First-principles data

Al6NAs5 [R3] by PBEsol -> directionally averaged hole effective mass (harmonic mean) 0.393 m_0, isotropic shear modulus μ (Hill approximation) 42.41 GPa, VRH-averaged elastic modulus E 108.5 GPa, stiffness matrix element C11 145.0 GPa, stiffness matrix element C12 58.18 GPa
tetragonal Ag3 Nb1 O4 [I$\bar{4}$2m] by mBJ (remark: doubtful) -> directionally averaged hole effective mass (harmonic mean) 2.326 m_0
rhombohedral Cd1 Pb4 S2 Se3 [R$\bar{3}$m], lattice parameters set to Pb$_{4}$MgS$_{2}$Se$_{3}$ values by r2SCAN+SOC -> directionally averaged hole effective mass (harmonic mean) 0.129 m_0
monoclinic Ge4 H8 N2 S2 [C2/c] by r2SCAN+rVV10 -> directionally averaged hole effective mass (harmonic mean) 2.577 m_0
orthorhombic Nb1 O7 Y3 [Pnma] by mBEEF -> directionally averaged hole effective mass (harmonic mean) 3.053 m_0
monoclinic Cd2 Hg1 Mg2 Te5 [Cm], (001)-plane biaxial strain: +1% by LDA -> directionally averaged hole effective mass (harmonic mean) 0.228 m_0
cubic C4 Ga1 Li1 N4 [P$\bar{4}$3m] by WC -> directionally averaged hole effective mass (harmonic mean) 3.323 m_0, isotropic shear modulus μ (Hill approximation) 2.99 GPa, VRH-averaged elastic modulus E 8.63 GPa, stiffness matrix element C11 27.96 GPa, stiffness matrix element C12 24.97 GPa
rhombohedral Al4 Cd1 O1 Sb4 [R3m] by mTASK -> directionally averaged hole effective mass (harmonic mean) 0.276 m_0